| Crystal | System | Method | Remark | Result |
|---|---|---|---|---|
| Si(100)-(2×1):Cl with one Cl on each dimer atom | etch step (*Ge)2SiCl2 + Cl2(g) → (*Ge)SiCl3 + *GeCl (Cl2 breaking the Si-Ge back bond; once the site has reacted with 1 Cl2; Ge in place of three of the site's Si neighbours), 1.18 nm² supercell | r2SCAN+rVV10 | this method missed its lab check on barriers; a lower path may exist; includes the strain of a crowded layer | activation energy from the adsorbed state 0.62 eV; transition-state energy relative to the separated reactants 0.39 eV; activation energy of the reverse reaction 2.93 eV; maximum energy climb along the reaction path, from any state to a later one 0.62 eV |
| a-SiO2 with a surface OH coverage of 4.1 per nm² | reaction C5H13O2Si* + H* → C3H8 + C2H6O2Si* at a full inhibitor layer of trimethoxy(propyl)silane (bound by Si(nPr)(OMe)3 + H* → SiC5H13O2* + CH4O; 2.8 per nm²), surface cell area 1.45 nm² | r2SCAN+rVV10 | this method missed its lab check on layers' densities and losses; a higher saddle may lie on the way; one patch of a glass that a learned potential made; the slab has a lower form | activation energy E_a 2.60 eV |